At the DFT (r2SCAN) level, the (103) surface of TbNi2Ge2 (I4/mmm) (no spin) shows an electron work function of 4.22 eV.

According to hybrid DFT (HSE06), orthorhombic BaAu$_{2}$GeSe$_{4}$ (I222, No. 23) has a volume per atom of 28.8 Å^3/atom.